Simulation summary

GaAs:Ca (F-43m, N_Ca = 6.9×10²⁰ cm⁻³, 3.12% of Ga sites), periodically doped with neutral impurities, r2SCAN cell parameters from before doping, excluding SOC by TASK on r²SCAN geometries (remark: not checked against measurements) -> number of free holes per dopant 1
Cu-doped ZnTe (F-43m, 6.25% of Zn sites substituted, 1.1×10²¹ cm⁻³), periodically repeated neutral impurity, at the pure host's r2SCAN+rVV10 lattice constants, SOC not included by r2SCAN (remark: not checked against measurements) -> number of free holes per dopant 1